First-principles data

Cl2FTb [#15], n-type carriers; hybrid DFT (HSE06); Seebeck coefficient α for a doping density of 1e+18/cm³ at 300 K -627 μV/K; Seebeck coefficient α for a doping density of 1e+19/cm³ at 300 K -431 μV/K; Seebeck coefficient α for a doping density of 1e+20/cm³ at 300 K -247 μV/K; Seebeck coefficient α for a doping density of 1e+21/cm³ at 300 K -100 μV/K
CdCu2Se3SiTe [#8], n-type carriers; HSE06+SOC; Seebeck coefficient α for a doping density of 1e+18/cm³ at 300 K -242 μV/K; Seebeck coefficient α for a doping density of 1e+19/cm³ at 300 K -91 μV/K; Seebeck coefficient α for a doping density of 1e+20/cm³ at 300 K -42 μV/K
ZrSe5 [Cmcm], holes; HSE06+SOC; Seebeck coefficient α for a doping density of 1e+18/cm³ at 300 K 330 μV/K; Seebeck coefficient α for a doping density of 1e+19/cm³ at 300 K 197 μV/K; Seebeck coefficient α for a doping density of 1e+20/cm³ at 300 K 44 μV/K
Al2BiSe4 [#126], n-type carriers; HSE06+SOC; Seebeck coefficient α for a doping density of 1e+18/cm³ at 300 K -656 μV/K; Seebeck coefficient α for a doping density of 1e+19/cm³ at 300 K -457 μV/K; Seebeck coefficient α for a doping density of 1e+20/cm³ at 300 K -258 μV/K; Seebeck coefficient α for a doping density of 1e+21/cm³ at 300 K -58 μV/K
barium gallate [#9], hole-type charge carriers; HSE06+SOC (remark: The holes are so heavy that they may hop rather than move in bands, which the calculation assumes); Seebeck coefficient α for a doping density of 1e+18/cm³ at 300 K 743 μV/K; Seebeck coefficient α for a doping density of 1e+19/cm³ at 300 K 545 μV/K; Seebeck coefficient α for a doping density of 1e+20/cm³ at 300 K 348 μV/K; Seebeck coefficient α for a doping density of 1e+21/cm³ at 300 K 158 μV/K
pyrochlore yttrium pyrogermanate, n-type carriers; HSE06+SOC; Seebeck coefficient α for a doping density of 1e+18/cm³ at 300 K -353 μV/K; Seebeck coefficient α for a doping density of 1e+19/cm³ at 300 K -168 μV/K; Seebeck coefficient α for a doping density of 1e+20/cm³ at 300 K -48 μV/K
Cu2MgSnTe4 [#121], n-type carriers; HSE06+SOC; Seebeck coefficient α for a doping density of 1e+18/cm³ at 300 K -405 μV/K; Seebeck coefficient α for a doping density of 1e+19/cm³ at 300 K -215 μV/K; Seebeck coefficient α for a doping density of 1e+20/cm³ at 300 K -74 μV/K; Seebeck coefficient α for a doping density of 1e+21/cm³ at 300 K -30 μV/K
C14H6AgN7O3 [Cm], electrons; HSE06+SOC; Seebeck coefficient α for a doping density of 1e+18/cm³ at 300 K -694 μV/K; Seebeck coefficient α for a doping density of 1e+19/cm³ at 300 K -496 μV/K; Seebeck coefficient α for a doping density of 1e+20/cm³ at 300 K -299 μV/K; Seebeck coefficient α for a doping density of 1e+21/cm³ at 300 K -114 μV/K